Computed values

DFT (PBEsol) gives the (111) surface of PuRh3 (Pm-3m) (9.1 Å film) a surface energy of 2.11 J/m2.